the reaction Ir(CH2CHCH2)3(g) → Ir(s) + 3/2 CH3CHCH2(g) + 3/2 CH2CCH2(g) by RPBE//rev-vdW-DF2 (remark: this method missed its lab check, putting depositions too far uphill) -> reaction energy from total electronic energies 0.07 eV, thermodynamic driving force as ΔG of reaction at 200 °C, each gas at 1 bar -1.88 eV, thermodynamic driving force as ΔG of reaction at 300 °C, each gas at 1 bar -2.26 eV, thermodynamic driving force as ΔG of reaction at 400 °C, each gas at 1 bar -2.62 eV
reaction Mo(CH2CHCH2)Cp(CO)2(g) + 9 H2O2(g) → Mo(s) + 10 CO2(g) + 14 H2(g) by rev-vdW-DF2 (remark: this method missed its lab check, putting depositions too far uphill) -> reaction energy from total electronic energies -23.63 eV, thermodynamic driving force as ΔG of reaction at 200 °C, each gas at 1 bar -33.96 eV, thermodynamic driving force as ΔG of reaction at 300 °C, each gas at 1 bar -35.58 eV, thermodynamic driving force as ΔG of reaction at 400 °C, each gas at 1 bar -37.20 eV